Computed values

RPBE ΔSCF on r2SCAN+rVV10 geometries gives a Cl atom (in Cl2Ti; bonded to Ti, and to Rh of the surface; one of 2 alike) of the adsorbed product of the step TiCl3* → TiCl2* + Cl* (earlier: TiCl4 dissociates at its bond to Cl) on adsorbate-free Rh(111) (adsorption density 1.01 nm⁻²) (remark: not checked against measurements; the product may have lower forms) a Cl 2p3/2 binding energy shift relative to Cl bonded to Ti in gas-phase TiCl4 (work function of the adsorbate-free surface added) of -2.49 eV.

RPBE ΔSCF on r2SCAN+rVV10 geometries gives a Cl atom (bonded to Sn, and to Ir of the surface; one of 2 alike) of intact adsorbed SnCl4 on Ir(111), with a quarter layer of O in fcc hollows (2×2) (coverage 0.98 per nm²) (remark: not checked against measurements; at best metastable, as a reacted form is lower) a Cl 2p3/2 binding energy shift relative to Cl bonded to Sn in gas-phase SnCl4 (work function of the adsorbate-free surface added) of -2.95 eV.